Calculated properties

r2SCAN+rVV10 run on Fe₅Ir₃ in P4/mmm, partner: Al(001) finished: r2SCAN+rVV10 work of adhesion W_ad with Al(001) = 4.61 J/m²
r2SCAN+rVV10 run on L12 Pt₃Al, partner: Al(001), face: (1 0 0) finished: r2SCAN+rVV10 work of adhesion W_ad with Al(001) = 5.65 J/m²